Computed values

At the r²SCAN ΔSCF level, a Ta atom (bonded to 6 O at 1.90 to 2.15 Å and 1 N at 2.81 Å; 2.7 Å into the amorphous Ta2O5 from the electrode's outer plane) in a stack of TiN(001)/amorphous Ta2O5/TiN(001) with an excess of 5.2 O atoms nm⁻² (remark: atoms' shifts narrowly missed their lab check; one small model of the interface; the shift's zero is unsure by a few tenths of an eV) shows a core-level Ta 4f binding-energy shift (relative to the mean line 3 to 5.5 Å from the metal in the amorphous Ta2O5) of -0.18 eV. According to LAK ΔSCF on r²SCAN geometries, a Ta atom (bonded to 5 N at 2.17 to 2.27 Å and 1 Ta at 2.85 Å; 2.1 Å from the defect's centre; 4.5 Å into the electrode from the electrode's outer plane) at an N vacancy (4.4 Å into the electrode from the electrode's outer plane) in a stack of TaN(001)/amorphous HfO2/TaN(001) with an excess of 4.8 O atoms nm⁻² (remark: atoms' shifts narrowly missed their lab check; one small model of the interface; the stack has a lower, rebuilt form) has a core-level Ta 4f binding-energy shift (relative to the same atom without the defect) of -0.57 eV. According to PBEsol ΔSCF on r²SCAN geometries, interstitial Ta in 4H-SiC (P63mc) (4H polytype, charge +3, atom: Ta with 6 C at 1.93 to 2.64 Å and 5 Si at 2.27 to 2.50 Å, part of the defect) (remark: such values missed their lab check, which had only other elements; the frozen core may make Ta's shifts 10 to 20% too large) has a core-level Ta 4f binding-energy shift (relative to Ta on Si's site at charge +1) of -0.28 eV.